Calculated properties

r2SCAN meta-GGA gives CoN in F-43m, cubic a colour CIELAB (L*) of 85, a colour CIELAB (a*) of 0.00, a colour CIELAB (b*) of 4 and a colour CIELAB (C*) of 4.